DFT results

1. a-SiO₂ after densification, one Ne atom, lowest-energy site in one cell, centered 2.77 Å from the nearest atom of the pristine glass, shortest contact Ne–O 2.79 Å: r²SCAN on r²SCAN+rVV10 geometries (remark: not checked against measurements; the glass is a bond-switching model) solution energy (from the free gas, negative if bound) -0.03 eV